Calculated properties

C3 Hf1 Si1 Ti3 (R3m)
functional: revTPSS
mean density of states in a window of roughly ±0.2 eV centred on E_F: 0.284 states/eV per atom

In3 Ru1 (P42/mnm), -0.75% biaxial strain parallel to (110)
functional: hybrid DFT (HSE06)
strain component in the direction normal to (110): 0.491 %